Calculated properties

Q: What does r²SCAN molecular dynamics give for one impact of a neutral 25 eV F atom on free sheet of graphene (incident along the normal, on a line that passes 1.10 Å from C at the top and 1.11 Å from C at the top, slab at 0 K, at the moment of the greatest force on the projectile) (remark: one trajectory, not a mean)?
A: The force on the projectile is 25.3 eV/Å, the distance from the projectile to the nearest C atom is 1.33 Å, the depth of the projectile (below the host's highest atom, negative above it) is -0.62 Å and the kinetic energy of the projectile is 9.91 eV.

Q: What does HISS give for vanadium on the Zr site in m-ZrO2 (N↑ − N↓ equivalent to 1 μB at q = 0 and 2 μB at q = -1) (remark: the host also self-traps holes; such values missed their lab check)?
A: The emission width at 0 K (hole capture at charge -1) is 0.49 eV.

Task: estimate the transition-state theory with Eckart tunneling on ωB97M-V//ωB97X-D3(BJ) result for the gas-phase abstraction Ga(C2H5)3 + CH3 → Ga(CH3CH)(C2H5)2 + CH4.
Answer: log10 of the rate constant in cm³ molecule⁻¹ s⁻¹ (100 °C, high-pressure limit) -17.5, log10 of the rate constant in cm³ molecule⁻¹ s⁻¹ (200 °C, high-pressure limit) -16.5, log10 of the rate constant in cm³ molecule⁻¹ s⁻¹ (300 °C, high-pressure limit) -15.8 and log10 of the rate constant in cm³ molecule⁻¹ s⁻¹ (400 °C, high-pressure limit) -15.3

Task: estimate the r2SCAN result for a Ga atom (bonded to 4 O; 3.99 Å from the defect) at interstitial H (charge -1; as H on metal; nearest metals In at 1.8 Å, In at 2.2 Å, Zn at 2.4 Å, Ga at 3.1 Å and Ga at 3.3 Å) in non-crystalline InGaZnO4 (remark: not checked against measurements; a learned potential made the glass; usually not the lowest form at this charge; includes a lasting rearrangement of the glass; without the cell's charged background, about 0.2 eV higher per unit of positive charge; with the core hole its sign may differ).
Answer: initial-state Ga 1s binding-energy shift (relative to its element's mean in the defect-free film) -0.11 eV and initial-state Ga 1s binding-energy shift (relative to the same atom without the defect) 0.00 eV

Task: estimate the r²SCAN+rVV10 result for a surface Ti atom (bonded to 10 Ti, and to C, O and Co of the adsorbate; 0.3 Å below the adsorbate-free surface's top heavy atom) beside the adsorbed product of the step CoCp(CO)2 → Co(C5H5)(CO)* + CO* on bare Ti(0001) (coverage 0.84 per nm²) (remark: the product may have lower forms).
Answer: shortest bond length Ti-Ti 2.63 Å, longest bond length Ti-Ti 3.63 Å, bond length Ti-C (to the adsorbate) 2.12 Å, bond length Ti-O (to the adsorbate) 2.19 Å and bond length Ti-Co (to the adsorbate) 2.50 Å

Task: estimate the r²SCAN on HSE06 geometries result for the (Zr(Al)–Mg(Al)) defect complex in wurtzite AlN (#186) (charge -1, spin 1/2, about Cs symmetry, nucleus: Zr with 5 N at 1.99 to 2.73 Å, part of the defect and with the most spin) (remark: not checked against measurements).
Answer: quadrupole coupling eQVzz/h of ⁹¹Zr -25.3 MHz

Task: estimate the r²SCAN on r²SCAN+rVV10 geometries result for an F atom (bonded to C; F-C 1.40 Å; one of 2 alike) of intact adsorbed hexafluorobutadiene on clean (110) surface of GaAs (adsorption density 0.74 nm⁻²).
Answer: Bader charge of F (ground state) -0.68 e, Bader charge of F (with the core hole, counting its charge) 0.02 e, adsorbate's gain of Bader electrons with the core hole (which overstates the charge transfer) 0.26 and range of the initial-state F 1s shifts over the like atoms (highest less lowest) 0.06 eV

Task: estimate the optB88-vdW//rev-vdW-DF2 result for the surface reaction CH2CHCH* + O* ⟶ CHCHCH* + OH* on the Rh(100) slab (remark: the same calculation in rev-vdW-DF2 missed its lab check; a lower path, on which other bonds change too, may exist).
Answer: activation barrier from the separately adsorbed reactants 1.33 eV

Q: What does binary-encounter-Bethe (BEB) theory on G0W0 levels//ωB97X-D3(BJ) give for gaseous Mo(N2) (name: (dinitrogen)molybdenum) (remark: not checked against measurements)?
A: The total electron-impact ionization cross section at 8 eV is 0.251 Å², the total electron-impact ionization cross section at 10 eV is 1.49 Å², the total electron-impact ionization cross section at 12 eV is 2.68 Å², the total electron-impact ionization cross section at 15 eV is 4.08 Å², the total electron-impact ionization cross section at 20 eV is 5.93 Å² and the total electron-impact ionization cross section at 30 eV is 8.27 Å².

Q: What does DD-PBE0 on HSE06 geometries give for the (H(i)–B(Si)) defect complex in zircon-type HfSiO4 (charge +1, spin 1/2, about C1 symmetry, nucleus: O with 1 Si at 1.63 Å and 2 Hf at 2.09 to 2.33 Å, 2.87 Å from the atom with the most spin)?
A: The isotropic ¹⁷O hyperfine coupling a is -3.53 MHz, the axial ¹⁷O hyperfine coupling b (A∥ = a + 2b) is -3.17 MHz and the net spin on the atom (in its Voronoi cell) is 0.016 electrons.

Q: What does LAK + defect scattering theory give for Cl at a vacancy of Cu near Cu on Al's site in Cu2Al3 (P-3m1) (replacing one 2d Al atom) (remark: not checked against measurements)?
A: The residual resistivity in the dilute limit (averaged over directions) is 31.3 μΩ cm per at.%.

Q: What does harmonic transition-state theory on r²SCAN+rVV10//rev-vdW-DF2 give for the reaction N2* → 2 N* on Al/Cu-terminated θ-CuAl2(101) (remark: the same calculation in rev-vdW-DF2 missed its lab check on barriers; the surface itself rearranges)?
A: The log10 of the backward rate constant in s⁻¹ (300 °C, per site at unit coverages) is -13.4.

Q: What does DLPNO-CCSD(T)/CBS//B3LYP-D4 plus ωB97M-V/SMD solvation give for the aqueous Si-Si bond oxidation reaction Si(SiH3)F2-SiH3 + H2O2 (cluster model of silicon) (c(etchant) = 1 mol dm⁻³, one-step oxidation, no extra explicit water molecules) (remark: this method missed its lab check; the change with temperature is unreliable; a closed shell was kept, though an open one is lower)?
A: The log10 of the Eyring rate per bond in s⁻¹ (80 °C, 1 mol/L of etchant) is -5.4.

Task: estimate the r2SCAN result for NbN (Fm-3m) (in compression along [110], other stresses relaxed) (remark: in r2SCAN the structure is unstable, or nearly so, even before it's strained).
Answer: strain energy (at 7% compressive strain) 43.7 meV/atom and strain energy (at 8% compressive strain) 51.5 meV/atom

Task: estimate the r2SCAN result for Se on N's site at the threading edge (a-type) dislocation in GaN (#186) (Burgers vector 1/3⟨11-20⟩, line along [0001], glide plane (1-100), core structure: 8 ring, one defect per 10.4 Å of line) (remark: this method missed its lab check in Si; the clean core has a lower form, which was corrected for; the core shifts or is rebuilt, so it depends on the defects' spacing).
Answer: binding energy to the dislocation (positive if they attract, Fermi level 0.5 eV above the valence band) 2.86 eV and binding energy to the dislocation (positive if they attract, Fermi level 2.03 eV above the valence band) 3.88 eV

Q: What does HSE06 give for a Ge atom (bonded to 1 F at 1.78 Å and 3 Ge at 2.45 to 2.46 Å; bonded to the added F; 0.7 Å into the Ge from the interface) at a Ge dangling bond (backed by three Ge) with added F (charge 0; 0.1 Å into the amorphous HfO2 from the interface) in a stack of HfO2-covered Ge(001) (remark: one small model of the interface; includes a wider rearrangement of the stack; atoms move off their sites)?
A: The intrinsic-atomic-orbital (IAO) charge of Ge (ground state) is 0.47 e.

Task: estimate the ωB97M-V without VV10//ωB97X-D3(BJ) result for gaseous SbH(iPr)2 (name: hydridodiisopropylantimony) (remark: not checked against measurements).
Answer: mean static electronic polarizability 18.2 Å³

Task: estimate the r²SCAN+rVV10 result for a short-circuited Mo(110)/wurtzite Al0.67Sc0.33N(0001)/Mo(110) capacitor (8 cation planes thick, ordered alloy with zigzag chains of the rarer cation, bcc Mo strained to fit the film, single domain, with 1/3 F added for each outermost cation at its top interface, polarized away from the top interface, at the interface that the polarization points toward) (remark: not checked against measurements; an interface reacted).
Answer: distance from the film's outermost cations to the electrode's first plane 2.58 Å, buckling of the electrode's first plane 0.42 Å, Bader charge of the nearer half of the electrode -3.22 e/nm², mean Bader charge of the film's outermost N -2.21 e and greatest height of the film's N beyond its outermost cations -0.33 Å

Q: What does RPBE//rev-vdW-DF2 give for the reaction AlH(CH3)2* → AlH(CH3)* + CH3* on Al-terminated γ-TiAl(110) precovered with 3.7 CH3CH(CH3)O per nm² (in-plane cell area 1.37 nm²) (remark: an adsorbed state may be short-lived; the layer rearranges into a higher form than its reference, and a lower one may exist; the search may have missed a lower arrangement of the layer; the barrier may be far too high, as the top wasn't joined to the reactant; no saddle, as the path falls straight to the products; further bonds break past the saddle)?
A: The energy of the proposed path's top above the adsorbed reactant is 1.02 eV.

Task: estimate the rev-vdW-DF2 result for inward diffusion of F at the Cu(110) surface (1.8 F atoms/nm², from its most stable site on the surface to that 2.15 to 4.3 Å deep) (remark: not checked against measurements; has an imaginary mode, so a lower structure may lie near; a whole plane shifted sideways, so it may depend on the slab's size; the saddle leads to a state with a displaced host atom).
Answer: overall barrier (without zero-point energy) 3.22 eV, zero-point correction to the barrier -0.02 eV and rate prefactor (300 °C) 2.6e+12 s⁻¹

Q: What does PBEsol on r²SCAN+rVV10 geometries give for a free-standing (001) film of 6 cation layers cut from monoclinic (P21/c) Hf0.5Zr0.5O2 (Hf and Zr in alternate planes, 2×1 cell, bare, doped with 1 Be for Hf and 1 O vacancy per 53 Å² cell, dopants in the middle layers) (remark: not checked against measurements; its sign can depend on which middle layer the dopants took)?
A: The change on doping in the vacuum-level step (face with the higher vacuum level before doping minus face with the lower vacuum level before doping) is 0.29 eV.

Q: What does HSE06 on r²SCAN geometries give for a Ga atom (bonded to 4 O; to 5 O without the defect; 2.07 Å from the defect) at an O vacancy (charge +2; the missing O was bonded to 1 In and 2 Ga; nearest metals Ga at 1.9 Å, Ga at 2.1 Å, In at 2.1 Å, In at 3.3 Å and Ga at 3.5 Å) in amorphous multicomponent oxide with In, Ga and Zn cations in a mole ratio of 3:2:1 (remark: such values missed their lab check; a learned potential made the glass; includes a lasting rearrangement of the glass)?
A: The quadrupole coupling C_Q of ⁷¹Ga is -18.3 MHz.

Q: What does PBEsol give for the band of the rock of CH3 bonded to C (mixed with the rock of CH3 bonded to N; rock of CH2 bonded to C and N; the highest in wavenumber of 3 such; 2 modes per cell) at the reacting site after the step Hf(NEtMe)4 → Hf(NEtMe)3* + NEtMe* on bare (0001)-oriented β-Si3N4 surface (in-plane cell area of 1.5 nm²) (remark: not checked against measurements; the product may have lower forms; rough, from few k-points)?
A: The infrared intensity (per cell, summed over both in-plane directions) is 130 km/mol.

Q: What does HISS give for a near-interfacial germanium vacancy in a SiO2/Si0.5Ge0.5 heterostructure ((001) orientation, Si0.5Ge0.5 strained to match Si) (2.1 Å into the Si0.5Ge0.5 from interface 1, site bonded to 2 Ge + 2 Si, EF at the Si0.5Ge0.5 VBM, vs. Ge) (remark: one site in one model; the defect moves or rebonds away from this site; the carrier is trapped on other atoms nearby; its rebonding leaves an atom further out short of a bond; not checked against measurements)?
A: The formation energy (charge -1) is 2.67 eV.

Q: What does RPBE give for a regular aluminum–oxygen bond near the interface of Al2O3 on As-terminated In0.5Ga0.5As(001) (1.0 Å into the amorphous Al2O3 from interface 1, the upper As-terminated (001) face of In0.5Ga0.5As against Al2O3, total charge 0, reaction: Al-O + NH3 → Al-NH2 + H-O) (remark: one path at one site in one model; the bonds that change differ from those named; an end point may not be fully relaxed; not checked against measurements)?
A: The energy of the initial state relative to the neutral site alone and NH3 in the gas is 0.27 eV and the energy of the transition state relative to the neutral site alone and NH3 in the gas is 3.07 eV.

Q: What does harmonic transition-state theory on optB88-vdW//rev-vdW-DF2 give for the reaction HfHCpCl2* → HfHCpCl* + Cl* on Hf/N-terminated HfN(100) (remark: the same calculation in rev-vdW-DF2 missed its lab check on barriers)?
A: The log10 of the forward rate constant in s⁻¹ (200 °C) is 9.1, the log10 of the forward rate constant in s⁻¹ (300 °C) is 9.7, the log10 of the forward rate constant in s⁻¹ (400 °C) is 10.1 and the log10 of the backward rate constant in s⁻¹ (300 °C, per site at unit coverages) is 10.0.

Task: estimate the RPBE//rev-vdW-DF2 result for the splitting of surface-bound CH3CH(CH3)OH into surface-bound CH3CH(CH3)O and one hydrogen adatom on iridium (111) precovered with methylcyclopentadienyl at an areal density of 1.9 nm⁻² (in-plane cell area 1.61 nm²) (remark: any barrier to entering the layer is left out).
Answer: energy of the transition state relative to the gas-phase reactant 1.23 eV

Q: What does r²SCAN+rVV10 give for a short-circuited RuO2(100)/Hf0.5Zr0.5O2(001)/RuO2(100) capacitor with a polar Pca2_1 film and O-terminated electrodes (8 cation planes thick, ordered alloy, rutile RuO2 strained to fit the film, abrupt single-domain model, polarization counted from cubic fluorite, with 1/2 O removed and 1/2 F added for each outermost cation at its top interface, polarized away from the top interface) (remark: not checked against measurements; sensitive to spin)?
A: The electric displacement field in the film's middle is 38.4 μC/cm².

Q: What does rev-vdW-DF2 give for the splitting of adsorbed MoCl5 into adsorbed MoCl4 and one Cl adatom on the Si-terminated (112) face of tetragonal MoSi2 precovered with chlorine at an areal density of 6.5 atoms/nm² (in-plane cell area 1.24 nm²) (remark: this method missed its lab check on clean surfaces' barriers; the barrier may be far too high, as the path may not begin at the reactant's lowest pose; the saddle has no imaginary mode on a rigid slab; the surface itself rearranges; the layer rearranges into a higher form than its reference, and a lower one may exist; may include a further rebuilding of the surface; the saddle is mainly another motion than the bond's breaking; further bonds break past the saddle)?
A: The energy of the transition state relative to the gas-phase reactant is 0.41 eV.

Q: What does rev-vdW-DF2 give for the band of the torsion of CH3 bonded to three Mo (mixed with the rock of CH3 bonded to three Mo; one mode per cell) at the reacting site before the step Me* + H* → CH4 (earlier: CH4 dissociates at a bond to H) on Mo(110) with no preadsorbed species (in-plane cell area of 1.1 nm²) (remark: such values missed their lab check in r2SCAN+rVV10)?
A: The harmonic wavenumber is 457 cm-1.

Task: estimate the r2SCAN result for a metal with a share of the trapped electrons at interstitial H (charge -1; with two electrons trapped on metals) in amorphous multicomponent oxide with In, Ga and Zn cations in a mole ratio of 1:4:1 (remark: such values missed their lab check, which had only other elements; a learned potential made the glass; some sites may ionize in a larger cell; some sites aren't minima in HSE06; most sites include a lasting rearrangement of the glass; most sites are probably less stable than at charge +1).
Answer: size of the quadrupole coupling C_Q of ¹¹⁵In (mean over the 8 sites where it's bonded to 5 O) 252 MHz

Task: estimate the HSE06 on r²SCAN geometries result for an O atom (bonded to 2 In and 2 Zn; 3.74 Å from the defect) at interstitial H (charge +1; as a hydroxyl; nearest metals Zn at 2.5 Å, In at 2.6 Å, Zn at 2.6 Å, Zn at 2.6 Å and In at 3.0 Å) in amorphous In-Zn mixed oxide with a molar In-to-Zn ratio of 1:2 (remark: such values missed their lab check; a learned potential made the glass; includes a lasting rearrangement of the glass).
Answer: quadrupole coupling C_Q of ¹⁷O -3.00 MHz